| crystal | symmetry | theory | V/N [Å3/atom] |
|---|---|---|---|
| Co1 Ni4 | #166 | PBEsol | 10.4 |